HSE run on BN [F-43m], O on N's site next to interstitial H, charge +1, spin 1/2, about C3v symmetry (remark: this charge is never the stable one) finished: N↑ − N↓ summed over all B atoms = 0.34 electrons, N↑ − N↓ summed over all H atoms = 0.29 electrons, N↑ − N↓ summed over all N atoms = 0.14 electrons, N↑ − N↓ summed over all O atoms = 0.23 electrons